First-principles data

formula; symmetry; system; method; remark; valence band maximum below the vacuum level [eV]; measured
TiSnSe4; Imma; (110) surface, 7.8 Å film; PBE; -; 5.68; -
hexagonal La2O3; -; (0001) surface plane, 6.0 Å slab; HSE06@PBE; -; 6.67; -
NaCl-type BaS; -; (1 1 0) surface plane, 4.4 Å slab; PBE; -; 3.92; BaS (cubic, Fm-3m): ionisation energy 4.9 eV (298 K, photoelectric threshold)
As2S3; No. 2; ultrathin sheet, layer number N = 1; HSE06@PBE; -; 6.24; -
WS2; -; ultrathin sheet; PBEsol; -; 5.70; -
Ga4PAs2Sb; Cm; (010) surface, 8.2 Å film; PBE; -; 4.92; -
B1 YN; -; (0 0 1) surface plane, 9.8 Å slab; PBE; -; 3.17; -
ordered Sb2Se0.5S2.5; -; ultrathin sheet; PBE0@PBE; -; 6.46; -
Pb2SSe; P3m1; (11-20) surface, 6.3 Å film; TPSS; -; 4.56; -
ordered GaSe0.5S0.5; No. 156; ultrathin sheet, layer number N = 1; PBE+D3(BJ); doubtful; 6.21; -
MgZnO2; P4/mmm; (110) surface, 4.2 Å film; PBE+D3; -; 4.61; -
hexagonal diamond Si; No. 194; (11-20) surface plane, H-terminated 7.7 Å slab; r²SCAN; -; 5.06; -
NaAgCl2; No. 123; (1 1 0) surface plane, 11.0 Å slab; HSE06@PBE; -; 6.21; -
pyrite-type MgTe2; No. 205; (1 1 1) surface plane, 12.3 Å slab; LAK; -; 5.80; -
Ga2S3; No. 148; (11-20) surface plane, 12.4 Å slab; PBE; doubtful: the cells may differ in a second way, such as a distortion that only some of them made, so their differences needn't come from the stated change; 6.37; -
Zr4CAs4; No. 139; (1 0 0) surface plane, 9.3 Å slab; PBEsol; -; 4.50; -
cubic AlN; No. 216; (1 1 0) surface plane, 6.2 Å slab; PBE+D3; -; 5.80; AlN (P63mc): ionisation energy 9.5 eV (air-exposed epitaxial film, unchanged after sputter and anneal, synchrotron ARUPS)
zinc-blende Si0.5Ge0.5; -; (1 1 0) surface plane, H-terminated 13.8 Å slab; HSE06@PBE; -; 4.76; -
ordered Sn0.25Si0.75; No. 42; (0 1 0) surface plane, H-terminated 19.3 Å slab; optB88-vdW; -; 4.50; -
ordered Ga0.5Al0.5P; No. 156; (11-20) surface plane, 11.7 Å slab; LDA; -; 5.71; -
Bi2ScSbSe2Te4; -; sheet; r²SCAN; doubtful; 5.64; -
In3AlGaAs5; Cm; (010) surface, 6.3 Å film; PBEsol; -; 5.04; -
Cs2PtC2; No. 164; (11-20) surface plane, 11.2 Å slab; r²SCAN; -; 1.89; -
α-quartz SiO2; P3221; (0001) surface, 5.5 Å film; PBE; -; 8.32; SiO2 (amorphous): ionisation energy 9.4 eV